crystal; symmetry; functional; volume [Å³/atom]
HfTi₂NbN₄; P2/m, No. 10; MACE-MPA-0 (machine-learned potential); 10.4